Simulation summary

Q: What does PBEsol give for orthorhombic AgAsSe (Pnma)?
A: The reflectance at 589 nm is 38.76 %, the extinction coefficient at 589 nm is 1.585, the refractive index at 193 nm is 1.967 and the extinction coefficient at 193 nm is 1.783.